DFT results

Q: What does r²SCAN give for interstitial B at the Σ3 (112)[1-10] symmetric tilt grain boundary in fluorite CoSi2 (0.96 solute atoms per nm²)?
A: The shortest B–Si interatomic distance is 2.04 Å, the shortest B–Co interatomic distance is 2.18 Å, the Bader charge of the B solute is -1.57 e and the expansion normal to the boundary relative to the clean boundary is -0.02 Å.

Task: estimate the r2SCAN+rVV10 in VASP result for the Ru monomer on Cu(111) with a quarter of the first-layer atoms replaced by Mg (remark: not checked against measurements; functionals disagree on its spin; the added element's arrangement is assumed).
Answer: E_d (hopping, easiest direction) 0.935 eV

Task: estimate the unimolecular rate theory on ωB97M(2)//PBE0-D3(BJ) result for gaseous SiI3OCH(CH2N(CH3)2)(CH3) (10 Pa in 100 Pa of N2) (remark: the same calculation in ωB97M-V missed its lab check on main-group rates; faster routes may be missing).
Answer: log₁₀ k_uni,tot (s⁻¹), upper bound for one-step decomposition at T = 100 °C -17.3, log₁₀ k_uni,tot (s⁻¹), upper bound for one-step decomposition at T = 200 °C -10.6, log₁₀ k_uni,tot (s⁻¹), upper bound for one-step decomposition at T = 300 °C -6.1, log₁₀ k_uni,tot (s⁻¹), upper bound for one-step decomposition at T = 400 °C -2.8 and conservative (lower-bound) decomposition temperature, total one-step unimolecular rate of 0.01 s⁻¹ 430 °C

Q: What does r2SCAN+rVV10 give for a shorted capacitor of polar (Pca21) HfO2 (001) between LaO-ended LaNiO3(001) electrodes (8 cation planes thick, cubic perovskite LaNiO3 strained to fit the film, abrupt single-domain model, polarization counted from cubic fluorite) (remark: the same calculation in HSE06 missed its lab check; the electrode is strained by up to 6.6%; an electrode reconstructed)?
A: The electron injection barrier at the electrode from which the polarization points away is 3.28 eV, the electron barrier Φ_e at the interface with positive bound polarization charge is 2.97 eV, the Φ_p (P pointing away from the interface) is 1.64 eV and the hole SBH at the interface on the head side of the polarization vector is 1.95 eV.

Q: What does r2SCAN+rVV10 give for a rearranged NH2- and NH-terminated amorphous Si3N4 surface in which 2.6 NH2 groups per nm² have been replaced by bromine (1.16 nm² cell) (remark: one patch of a glass that a learned potential made)?
A: The E_VBM − E_vac for the upper half of the slab is -5.99 eV and the E_CBM − E_vac for the slab's top half is -1.63 eV.

Q: What does r2SCAN on HSE06 geometries give for a hafnium vacancy defect in monoclinic hafnium oxide (P21/c, no. 14) (charge -3, spin 1/2, about C1 symmetry, nucleus: Hf with 7 O at 1.91 to 2.30 Å, 2.09 Å from the atom with the most spin) (remark: this charge is never the stable one)?
A: The spin density integrated over the atom's Voronoi cell is -0.012 electrons.

Task: estimate the BEEF-vdW on rescaled rev-vdW-DF2 geometries result for the F_Si defect in the topmost plane of the Si-terminated (011) surface of PtSi (axes b < a < c, F relaxes off the site) (remark: the same calculation in rev-vdW-DF2 missed its lab check on pure metals; metastable, as the impurity lies over 1 eV lower away from the site).
Answer: substitution energy of F for Si (F referenced to gas-phase HF minus ½ H2, Si to solid Si) 0.72 eV and energy change on moving the impurity to this site from an equivalent site 5.1 Å below the surface -1.41 eV

Task: estimate the transition-state theory on r2SCAN+rVV10 result for the reaction HfCp2Cl2 → C10H9Cl2Hf* + H* (by C-H scission; HfCp2Cl2 = dichlorobis(cyclopentadienyl)hafnium) at a full inhibitor layer of acetic acid (bound by AcOH → C2H3O2* + ½ H2; 7.4 per nm²) on W(110) (clean surface) (1.48 nm² cell, gas at 10 Pa) (remark: not checked against measurements; from a constrained structure, not a true saddle; the final products' energy is unknown; the inhibitors move aside, over an unknown barrier; with estimated vibrations).
Answer: lg(r_net / s⁻¹) per site, competing pathways excluded, T = 150 °C -68.5, lg(r_net / s⁻¹) per site, competing pathways excluded, T = 250 °C -55.8 and lg(r_net / s⁻¹) per site, competing pathways excluded, T = 350 °C -47.1

Q: What does LC-ωPBE-D3(BJ)/SMD//B3LYP-D4 give for NH2OH + Zr(OH)3(OZr(OH)3) → Zr(OH)3(ONH2) + Zr(OH)4 (in water) (undissociated molecules at 1 mol/L in pure water, no explicit solvent) (remark: checked against only a few measurements)?
A: The reaction Gibbs energy Δ_rG at 25 °C is -14.9 kJ/mol.

Task: estimate the r2SCAN-D4/SMD//B3LYP-D4 with no outer waters result for the reaction [Ga(H2O)6]³⁺ + HO2⁻ ⇌ [Ga(HO2)(H2O)5]²⁺ + H2O in aqueous solution (ligand, in any protonation state: peroxide) (remark: the same calculation in ωB97M-V/SMD missed its lab check; the method's mean absolute error on like measurements is 8.8 log units).
Answer: log10 of the complex formation constant at 25 °C 21.7

Task: estimate the RPBE result for AlN (P63mc) (wurtzite structure, in tension along [0001], other stresses relaxed) (remark: the same calculation in r2SCAN missed its lab check).
Answer: ideal tensile strength (first maximum of the true stress) 35.5 GPa

Task: estimate the r2SCAN+rVV10 result for hexafluorobutadiene adsorbed on bare Si0.5Ge0.5(100), with buckled dimers (p(2×2)) (coverage 0.82 per nm², intact) (remark: this method missed its lab check; one random arrangement of the alloy).
Answer: E_ads (negative for stable adsorption) -2.62 eV

Task: estimate the a collision-limit estimate on ωB97M-V//PBE0-D3(BJ) result for the gas-phase reaction Ni(CO)4 → Ni(CO)3 + CO (remark: not checked against measurements; unsure, as CCSD(T) disagrees).
Answer: upper-limit estimate of log10(k_∞ / s⁻¹) at T = 200 °C 7.8, upper-limit estimate of log10(k_∞ / s⁻¹) at T = 300 °C 9.7 and upper-limit estimate of log10(k_∞ / s⁻¹) at T = 400 °C 10.9

Q: What does LAK give for cubic tin monophosphide (remark: not checked against measurements)?
A: The specific Sharvin conductance, (001) plane is 0.709 ×10¹⁵ S/m², the specific Sharvin conductance, (110) plane is 0.811 ×10¹⁵ S/m², the specific Sharvin conductance, (111) plane is 0.854 ×10¹⁵ S/m² and the average Sharvin conductance per unit area over all plane orientations is 0.799 ×10¹⁵ S/m².

Q: What does ωB97M-V//ωB97X-D3(BJ) give for the gas-phase dissociative ionization e⁻ + Ga(allyl)2 → Ga(allyl) + allyl⁺ + 2 e⁻ (remark: not checked against measurements)?
A: The minimum energy thermochemically required for the reaction at 0 K is 8.56 eV.

Q: What does ωB97M-V/SMD//B3LYP-D4 give for aqueous-phase scission of the silicon–germanium bond in SiH2F-GeH3 (a molecular model for SiGe) by the HF2⁻ ion (3 further explicit waters, etchant at 1 mol/L, associative path) (remark: this method missed its lab check; ωB97M-V's barriers for Ge and SiGe are far above those from measured etch rates)?
A: The free energy of activation ΔG_act (25 °C, max. rise from reactants or any prior minimum) is 45.1 kJ/mol, the log10 of the per-bond transition state theory rate in s⁻¹ at 25 °C in 1 M etchant is 4.9 and the common logarithm of the per-bond second-order rate constant k_2 in L mol⁻¹ s⁻¹ (Eyring theory, 25 °C, infinite dilution) is 4.9.

Q: What does r2SCAN+rVV10 give for B-doped zinc-blende Al0.67Sc0.33N (12.5% of cations replaced) (stress-free, one quasi-random Al26Sc16B6N48 cell)?
A: The effective coordination number of Al is 4.0, the mean bond length around Al is 1.902 Å, the effective coordination number of Sc is 4.0, the mean bond length around Sc is 2.073 Å, the effective coordination number of B is 3.4 and the mean bond length around B is 1.583 Å.

Q: What does r2SCAN with a full core hole give for an O atom (neighbours Ga at 1.87 Å (which has 4 O), Ga at 1.92 Å (4 O), In at 2.11 Å (5 O); 2.56 Å from the defect) at an O vacancy (charge +2; the missing O was bonded to 2 In and 2 Ga; nearest metals Ga at 2.2 Å, In at 2.3 Å, Ga at 2.3 Å, In at 2.7 Å and Zn at 3.0 Å) in InGaZnO4 in the amorphous phase (1 eV broadening, energy scale calibrated to ZnO's measured peak) (remark: such values missed their lab check; a learned potential made the glass; includes a lasting rearrangement of the glass)?
A: The X-ray absorption onset E_onset at the O K edge (0.25 Mb criterion) is 531.84 eV, the O K-edge XAS centroid (528–548 eV) is 538.76 eV, the photon energy of the 1st of 4 absorption maxima at the oxygen K edge is 533.5 eV, the O K-edge NEXAFS peak energy (2nd peak out of 4) is 538.1 eV, the E_peak (O K-edge absorption, peak 3 of 4) is 542.9 eV and the O K-edge XAS peak position (4th of 4 peaks) is 545.9 eV.

Task: estimate the ωB97M-V/SMD//B3LYP-D4 result for the intermediate in the aqueous oxidation of the Ge-Si bond of GeHF2-SiH3 (a cluster model of SiGe) by peracetic acid (3 further explicit waters, etchant at 1 mol/L, multistep oxidation; at this point: with the bond whole).
Answer: Wiberg bond index of the Ge–Si bond to the leaving group 0.88, intrinsic atomic orbital (IAO) charge on the Ge center 1.05 e and q_IAO(leaving Si) 0.59 e

Task: estimate the transition-state theory on ωB97M-V//r2SCAN+rVV10 result for the reaction O-[C6H15Si]* + HfCp(NMe2)3 → O-Hf(C5H5)(NMe2)2* + [C6H15Si]NMe2 (HfCp(NMe2)3 = (cyclopentadienyl)tris(dimethylamido)hafnium) at a full inhibitor layer of butyl(dimethylamino)dimethylsilane (bound by SiMe2(nBu)(NMe2) + H* → SiC6H15* + C2H7N; 2.1 per nm²), less one molecule per cell, on amorphous SiO2 with 4.1 OH per nm² (1.45 nm² cell, gas at 10 Pa) (remark: not checked against measurements; from a constrained structure, not a true saddle; one patch of a glass that a learned potential made; the separated products may be too high; the slab has a lower form; with estimated vibrations).
Answer: lg(r_net / s⁻¹) per site, competing pathways excluded, T = 150 °C -10.7, lg(r_net / s⁻¹) per site, competing pathways excluded, T = 250 °C -9.3 and lg(r_net / s⁻¹) per site, competing pathways excluded, T = 350 °C -8.4

Task: estimate the HSE06 ΔSCF on r2SCAN geometries result for As on Si's site next to B on C's site in 4H-SiC (P63mc) (4H polytype, charge 0, on the C site with 4 Si at 1.89 Å and the Si site with 4 C at 1.89 to 1.90 Å, atom: As with 1 B at 1.93 Å and 3 C at 1.94 to 1.95 Å, part of the defect) (remark: such values missed their lab check).
Answer: As 3d core-level binding energy shift relative to substitutional As on the Si site in charge state +1 -1.10 eV

Q: What does LDA give for wurtzite Al0.75Sc0.25N with Si on 4.17% of the cation sites and C on 4.17% of the anion sites (stress-free, one quasi-random Al34Sc12Si2C2N46 cell, single domain) (remark: not checked against measurements)?
A: The elastic tensor component C11 is 329 GPa, the elastic tensor component C12 is 158 GPa, the elastic tensor component C13 is 135 GPa, the elastic tensor component C33 is 222 GPa and the elastic tensor component C44 is 105 GPa.

Q: What does rev-vdW-DF2 give for the band of the bend of GeH bonded to three Ge (mixed with the wag of AsH2 bonded to Ge; 5 modes per cell) at the reacting site after the step AsH3(g) → AsH2* + H* (at two bonded surface atoms (bare Ge and bare Ge)) on otherwise H-passivated (110) surface of Ge (1.4 nm² cell) (remark: the product may have lower forms)?
A: The harmonic band position averaged over modes with intensities as weights is 545 cm^-1.

Task: estimate the PBE0-D3(BJ)//ωB97X-D3(BJ) result for the gas-phase dissociative ionization e⁻ + ZnEt(SiMe3) → Zn(SiMe3) + C2H5⁺ + 2 e⁻ (remark: not checked against measurements).
Answer: minimum energy thermochemically required for the reaction at 0 K 10.71 eV